Calculated properties

ordered Zr0.5Ti0.5C [Pmmn], (010) surface, 6.8 Å slab | DFT (PBE) | work function 4.05 eV
Al5 Cu3 Rh2 [Cm], (010) surface, 8.2 Å slab | DFT (PBE) | surface energy 1.50 J/m2
layered LiTiO2 [R-3m], Bi substitutional on Ti, 14.3% Bi-doped | DFT (PBEsol) (remark: doubtful) | density of states within about 0.4 eV of the Fermi level 0.426 states/eV per atom
ordered Cd0.5Zn0.5Sb2 [F222], (110) surface, 6.9 Å slab | DFT (PBE) | mean distance to the nearest neighbour 2.752 Å | distance between the film's outermost nuclei 7.059 Å | shortest distance between two atoms 2.657 Å
C1 Ge2 Si5 [Pmm2] | r2SCAN meta-GGA | density of states within about 0.4 eV of the Fermi level 0.043 states/eV per atom
PtSeTe [Cm], (010) surface, 7.8 Å film | rev-vdW-DF2 | density of states within about 0.2 eV of the Fermi level 0.562 states/eV per atom
Si [C2/m] | DFT-LDA | calculated band gap 0.17 eV; vs observed: Si (diamond-type): band gap = 1.1 eV (indirect)
ordered Hf0.5Zr0.5N [P4/mmm], (110) surface, 4.5 Å slab | optB88-vdW (remark: doubtful: it includes the strain energy of another functional's geometry) | surface energy 1.75 J/m2